Simulation summary

1. CuAuNiSn₂ intermetallic (P3m1): DFT (PBEsol) density of states within about 0.2 eV of the Fermi energy 0.314 states/eV per atom, Voigt–Reuss–Hill shear modulus 37.16 GPa, E_VRH 100.8 GPa, C11 166.1 GPa, C12 102.0 GPa, C13 74.34 GPa
2. NbCu₃Al intermetallic (Cmcm): SG4 density of states within about 0.2 eV of the Fermi energy 0.462 states/eV per atom
3. Sc3Au2Al2Zn2 (Cm): optB88-vdW density of states within about 0.2 eV of the Fermi energy 0.611 states/eV per atom
4. Ru4CuAl5 (P4/mmm), -3% uniaxial strain along [100]: DFT (PBEsol) density of states within about 0.2 eV of the Fermi energy 0.597 states/eV per atom, E(ε) − E(0) 8.022 meV/atom, uniaxial stress (+ tensile, − compressive) -6.563 GPa
5. Ru₂PtPdNi₄ intermetallic (Pmm2): rMS-RPBEl density of states within about 0.2 eV of the Fermi energy 1.610 states/eV per atom
6. SiPd₂ (I4/mmm), [100], [001] shear strain component = +1.12%: DFT (PBEsol) density of states within about 0.2 eV of the Fermi energy 0.351 states/eV per atom, E(ε) − E(0) 0.387 meV/atom, stress in shear 0.798 GPa
7. SrAuAs (P-6m2): vdW-DF3-opt2 density of states within about 0.2 eV of the Fermi energy 0.146 states/eV per atom
8. iron carbodiimide (P6₃/mmc): PBEsol+SOC (remark: not the ground state) density of states within about 0.2 eV of the Fermi energy 0.562 states/eV per atom, maximum local spin moment 3.467 μ_B, largest magnitude of the atomic orbital moment μL 0.073 μ_B
9. scandium indium telluride ScIn₂Te₄ (R3̄m): MGGAC density of states within about 0.2 eV of the Fermi energy 0.499 states/eV per atom
10. TiV₂Cr intermetallic (Fm3̄m): r2SCAN+SOC density of states within about 0.2 eV of the Fermi energy 1.606 states/eV per atom
11. Cr3B4 (Immm): DFT (PBEsol) density of states within about 0.2 eV of the Fermi energy 0.641 states/eV per atom
12. W₃Mo₄ intermetallic (Fmm2), uniaxial [001] strain of -1.6%: DFT (r2SCAN) density of states within about 0.2 eV of the Fermi energy 0.513 states/eV per atom, E(ε) − E(0) 4.492 meV/atom, uniaxial stress (+ tensile, − compressive) -5.675 GPa
13. Ti₂VNi₃ intermetallic (R3̄m), uniaxial [11̄00] strain of -1%: DFT-LDA density of states within about 0.2 eV of the Fermi energy 1.356 states/eV per atom
14. tantalum gallium chloride Ta₂GaCl₆ (C2/m), lattice fixed to that of V₂GaCl₆: N12 density of states within about 0.2 eV of the Fermi energy 0.086 states/eV per atom
15. FeZn intermetallic (P4/mmm): vdW-DF-cx+SOC density of states within about 0.2 eV of the Fermi energy 0.502 states/eV per atom, maximum local spin moment 2.329 μ_B, largest magnitude of the atomic orbital moment μL 0.058 μ_B
16. Co₅Ni₃ intermetallic (Cmmm), uniaxial [100] strain of +2.25%, laterally clamped: DFT (r2SCAN) density of states within about 0.2 eV of the Fermi energy 0.880 states/eV per atom, spin polarization near EF -69.75 %, maximum local spin moment 1.950 μ_B, uniaxial stress (+ tensile, − compressive) 5.377 GPa